Calculated properties

Q: What does RPBE//r2SCAN+rVV10 give for the reaction BuSH → SBu* + H* (by S-H scission; BuSH = butanethiol) on clean Ru(101̄0) surface (0.92 nm² supercell) (remark: not checked against measurements; its electronic state is in doubt; r2SCAN+rVV10's magnetism here may be an artefact)?
A: The ΔE_rxn (separated reactants → adsorbed products) is -1.56 eV.

Q: What does RPBE//rev-vdW-DF2 give for N(CH₃)₂ loss from MoO(N(CH₃)₂)* to give MoO* + N(CH₃)₂* on molybdenum (111) (remark: this method puts whole depositions too far uphill)?
A: The reaction energy with each species adsorbed separately is 0.34 eV.